[DFT-PBEsol] ordered Ga₀.₂₅Al₀.₇₅As [R3m, no. 160], neutral As vacancy defect (site 8 of 8), 48-atom host supercell (remark: doubtful: the moment doesn't fit the electron count, so bands are partly filled on this k-mesh): calculated widest gap in the density of states around EF = 0.261 eV, calculated HOMO-LUMO gap = 0.000 eV [experiment: undoped Ga0.25Al0.75As (alloy, F-43m): band gap 2.0 eV (300 K, indirect, Schottky barrier photoresponse)]
[rSCAN] SrO2 [Cmcm]: calculated widest gap in the density of states around EF = 2.951 eV, calculated HOMO-LUMO gap = 2.951 eV
[PBEsol0] Mg26 Sn1 Te27 [F4̄3m, no. 216]: calculated widest gap in the density of states around EF = 2.451 eV, calculated HOMO-LUMO gap = 2.451 eV
[DFT-HSE06] As1 Te2 Tl1 [R3m, no. 160], neutral As on the Te site (site 1 of 2), 28-atom host supercell: calculated widest gap in the density of states around EF = 0.624 eV, calculated HOMO-LUMO gap = 0.000 eV [experiment: undoped As1 Te2 Tl1 (amorphous): optical gap 0.62 eV (300 K)]
[DFT-HSE06] Al1 Ga2 Li3 O6 [C2/m, no. 12], Zn-for-Li substitution (site 2 of 2), 1 in every 12 substituted: calculated widest gap in the density of states around EF = 5.420 eV, calculated HOMO-LUMO gap = 0.000 eV
[DFT-HSE06] Pb4SnS2Se3 [R3m], P substituting for Se (site 3 of 3), 1 in 12: calculated widest gap in the density of states around EF = 0.401 eV, calculated HOMO-LUMO gap = 0.000 eV
[WC] Br6 Cs1 In2 Y1 [R3, no. 146], Cl-for-Br substitution (site 1 of 2), 1 in every 18 substituted: calculated widest gap in the density of states around EF = 2.762 eV, calculated HOMO-LUMO gap = 2.762 eV
[evGW0@r2SCAN] Ag2 Ge1 Hg1 S1 Te3 [Cm, no. 8], Se-for-S substitution, 1 in every 4 substituted: calculated widest gap in the density of states around EF = 0.534 eV, calculated HOMO-LUMO gap = 0.534 eV
[rSCAN] Cd1 Cl1 F2 Tl1 [P4mm, no. 99]: calculated widest gap in the density of states around EF = 2.934 eV, calculated HOMO-LUMO gap = 2.934 eV
[r2SCAN+D4] Cd1 Hg2 S3 [I4̄m2, no. 119], neutral Hg on the S site (next to 4 Hg), 30-atom host supercell: calculated widest gap in the density of states around EF = 0.837 eV, calculated HOMO-LUMO gap = 0.134 eV
[DFT-HSE06] ordered Hg₀.₅Zn₀.₅Se₀.₅Te₀.₅ [P4̄m2, no. 115], Ga-for-Zn substitution (next to 4 Se), 1 in every 8 substituted: calculated widest gap in the density of states around EF = 0.436 eV, calculated HOMO-LUMO gap = 0.000 eV
[DFT-PBEsol] ordered MgSnP₁.₅As₀.₅ [C2, no. 5], Se-for-P substitution (site 1 of 2), 1 in every 12 substituted: calculated widest gap in the density of states around EF = 0.802 eV, calculated HOMO-LUMO gap = 0.000 eV
[DD-PBE0] KSrBr3 [Cmcm], Se substituting for Br (next to 2 K and 2 Sr), 1 in 18 (remark: doubtful): calculated widest gap in the density of states around EF = 3.658 eV
[GW (G0W0@r2SCAN)] Cl4 Cs2 Pd1 [P4/mmm, no. 123], Rb-for-Cs substitution, 25% Rb doping: calculated widest gap in the density of states around EF = 4.694 eV, calculated HOMO-LUMO gap = 4.694 eV
[DFT-HSE06] Mg2Nb2O7 [P-1], neutral Nb interstitial, 44-atom cell: calculated widest gap in the density of states around EF = 2.614 eV, calculated HOMO-LUMO gap = 1.381 eV, net spin magnetic moment per cell = 1 μB, largest local spin magnetic moment μ_spin = 0.524 μB
[HISS] F6 Ga1 Nb1 [P312, no. 149], neutral O interstitial, 24-atom host supercell: calculated widest gap in the density of states around EF = 3.993 eV, calculated HOMO-LUMO gap = 3.993 eV